With DFT (r2SCAN), we obtain for Zr₄FeGa (space group P4/mcc, tetragonal) a mean atomic volume of 19.7 A^3/atom.
Calculations on In2Zn2O5 (space group P-3m1) with rev-vdW-DF2 (remark: doubtful) yield a harmonic mean of the directional hole effective masses of 1.712 m0.
With SOGGA, we obtain for WC-type RuB (pressure: 6 GPa) a mean atomic volume of 9.7 A^3/atom.
With DFT (PBEsol), we obtain for HfRh₆Au₂ (space group Immm, orthorhombic) a density of electronic states g(E) within roughly 0.2 eV on either side of the Fermi level of 1.253 states/eV per atom.
With r²SCAN+D3(BJ), we obtain for C₂₃H₁₂F₃NO₆S₄ (space group P-1, triclinic) (remark: doubtful: it includes the strain energy of another functional's geometry) an E_f of -0.36 eV atom⁻¹.
With r²SCAN+D3(BJ), we obtain for C₆H₈Te₄ (space group P1, triclinic) (pressure: 4 GPa) a harmonic mean of the directional hole effective masses of 0.897 m0.
Calculations on orthorhombic CaVO₃ (space group Pnma, orthorhombic) with DFT (r2SCAN) yield a density of electronic states g(E) within roughly 0.4 eV on either side of the Fermi level of 0.399 states/eV per atom.
Calculations on Li₂BeSnSe₄ (space group I-4, tetragonal) with DFT (r2SCAN) yield a harmonic mean of the directional hole effective masses of 0.540 m0.